Computed values

formula, space group, system, method, remark, result
HfZrO4, Pc, "Au on Hf's site, net spin 0 μB at charge -1 and 1 μB at charge -2", DD-r2SCAN, "the host also self-traps holes; such barriers missed their lab check, and real ones can be far lower", classical hole capture barrier at charge -2 from the configuration coordinate diagram 1.00 eV; Marcus barrier for hole capture in charge state -2 0.68 eV
GaInO4Zn, P2/m, "pair made of a Ga-on-Zn antisite defect and a vacant In site, with its cations ordered, on the In site with 6 O neighbours at a mean 2.19 Å, net spin 1 μB at charge +1 and 2 μB at charge 0, in a metastable form at charge +1", HSE06 hybrid DFT, "may be a broken-symmetry spin state; one charge is never the lowest (negative U); the same atoms are lower as another defect; the carrier's state changes on the way, so the curve is extrapolated; the carrier changes its orbital on the way; from an extrapolated curve; such barriers missed their lab check, and real ones can be far lower", "classical electron capture barrier at charge +1 from the configuration coordinate diagram 0.28 eV; Marcus-theory energy barrier to electron capture, initial charge +1 0.38 eV"
sapphire (Al2O3), -, "pair made of a substitutional Si impurity at the Al site and an interstitial H atom, net spin 1 μB at charge +1 and 0 μB at charge 0, in a metastable form at charge 0", DD-r2SCAN, "one charge is never the lowest (negative U); such barriers missed their lab check, and real ones can be far lower", "classical electron capture barrier at charge +1 from the configuration coordinate diagram 0.50 eV; Marcus-theory energy barrier to electron capture, initial charge +1 0.33 eV; classical hole capture barrier at charge 0 from the configuration coordinate diagram 1.09 eV; Marcus barrier for hole capture in charge state 0 0.86 eV"
4H-CSi, -, "substitutional Fe impurity at the Si site, on the hexagonal site of Si, net spin 5 μB at charge -1 and 4 μB at charge -2", DD-r2SCAN, "such barriers missed their lab check, and real ones can be far lower", "classical electron capture barrier at charge -1 from the configuration coordinate diagram 0.01 eV; Marcus-theory energy barrier to electron capture, initial charge -1 0.01 eV"
monoclinic HfO2, P2_1/c, "pair made of a substitutional Ti impurity at the Hf site and an interstitial N atom, net spin 0 μB at charge +1 and 1 μB at charge 0, in a metastable form at charge 0", HSE06 hybrid DFT, "one charge is never the lowest (negative U); such barriers missed their lab check, and real ones can be far lower", "classical electron capture barrier at charge +1 from the configuration coordinate diagram 0.38 eV; Marcus-theory energy barrier to electron capture, initial charge +1 0.37 eV"
beta-Ga2O3, C2/m, "pair made of a substitutional N impurity at the O site and a vacant Ga site, on the Ga site with 4 O neighbours at a mean 1.84 Å and the O site with 3 Ga neighbours at a mean 1.87 Å, net spin 1 μB at charge +1 and 2 μB at charge 0, in a metastable form at charge +1", HISS, "it has rearranged away from the named sites; the same atoms are lower as another defect; one charge is never the lowest (negative U); one vibration describes it poorly; such barriers missed their lab check, and real ones can be far lower", classical electron capture barrier at charge +1 from the configuration coordinate diagram 0.93 eV